DD-RSH-CAM gives the point defect Ce_Ti in tetragonal PbTiO3 (remark: this charge state isn't settled) a nearest-neighbour Ce–O distance, charge state +2 of 2.14 angstrom, an off-center displacement of Ce (charge state +2) of 0.08 angstrom, a nearest-neighbour Ce–O distance, charge state 0 of 2.04 angstrom, an off-center displacement of Ce (charge state 0) of 0.12 angstrom, a nearest-neighbour Ce–O distance, charge state -1 of 2.18 angstrom and an off-center displacement of Ce (charge state -1) of 0.21 angstrom.